With r²SCAN-D4//ωB97X-D3(BJ), we obtain for the gas-phase dissociation NHiPr → (CH3)2CNH + H (parent molecule: isopropylaminyl radical) (remark: not checked against measurements) a 0 K bond dissociation energy of 1.12 eV.
Calculations on gaseous InMe3(OMe2)⁺ (doublet, cation of: (dimethyl ether)trimethylindium) with ωB97X-D3(BJ) yield a largest C–In–O bond angle of 100 degrees.
With r²SCAN+rVV10, we obtain for a single iridium adatom on molybdenum (110) subjected to 1.5% in-plane biaxial compression (remark: not checked against measurements) an Ed (hopping, easiest direction) of 0.815 eV.
Calculations on the reaction Ru(C6H6)(chd) → Ru(chd)* + C6H6* (Ru(C6H6)(chd) = (benzene)(1,3-cyclohexadiene)ruthenium) at a full inhibitor layer of acetylacetone (enol) (bound by Hacac → C5H7O2* + ½ H2; 3.4 per nm²) on clean (100) surface of TiN (1.78 nm² supercell, gas pressure 10 Pa) with transition-state theory on optB88-vdW//r²SCAN+rVV10 (remark: not checked against measurements; a structure isn't fully relaxed; a surface atom is drawn up, over an unknown barrier; from a constrained structure, not a true saddle; its electronic state is in doubt; the final products' energy is unknown; with estimated vibrations) yield a log10 of the net rate per site in s⁻¹ at 150 °C, ignoring competing reactions of -64.4, a log10 of the net rate per site in s⁻¹ at 250 °C, ignoring competing reactions of -52.3 and a log10 of the net rate per site in s⁻¹ at 350 °C, ignoring competing reactions of -44.1.